Simulation summary

compound  space group  functional  Young's modulus (Y) [GPa]
VCoP  Pnma  r2SCAN meta-GGA  353
Ca₄Sc₇HfZr₄AsS₂₃  P1  r²SCAN+rVV10  82
ordered Hf₁₄.₅Ti₀.₅O₁₆N₉  Cm  r2SCAN meta-GGA  211
CsMg4P3  P4/mmm  r2SCAN meta-GGA  54
Li6Mg6In6Te17Se  P1  r2SCAN meta-GGA  31
Cs5Cd4As2Te2I3  P4/mmm  r2SCAN meta-GGA  27
MgRu₄Os₂Al₂Si₇  P-1  r2SCAN meta-GGA  306
La₇Sc₈ThO₂₄  Pm  r2SCAN meta-GGA  210